Hf2VS3Se3 [P3m1] by HISS → calculated bandgap 0.20 eV
K6F4BrCl [C2/m] by HSE06 → calculated bandgap 6.25 eV
HfSeH2 [R-3m], (0001)-plane biaxial strain: -1% by DD-r²SCANH → calculated bandgap 1.38 eV
NaAg3SiSe4 [P-43m] by HISS → calculated bandgap 1.94 eV